Formula; Space group; System; Method; Remark; me* [m_0]
monoclinic ZnSr2TeO6; C2/m; -; PBEsol; -; 0.38
tetragonal strontium magnesium oxide SrMgO2; P4/mmm; -; PBEsol; -; 0.27
alpha-Rh2O3; -; ε_biax = +1.6% in the (0001) plane, all other strains zero; r2SCAN; -; 2.33
monoclinic ZrHf3S7Se; Cm; -1.2% [010] uniaxial strain; PBE+D3(BJ); doubtful; 0.44
ScCa2TaO6; Pmm2; -; LAK; doubtful; 0.84
monoclinic scandium cadmium tin oxide Sc2Cd3SnO8; Cm; +3% [001] uniaxial strain, lateral dimensions fixed; PBEsol; -; 0.29
orthorhombic InBN2; Pmmn; -; rev-vdW-DF2; -; 0.23
Sc2Ti2O7; C2/m; +1.5% biaxial strain in the (010) plane, other dimensions held; r2SCAN; doubtful; 3.26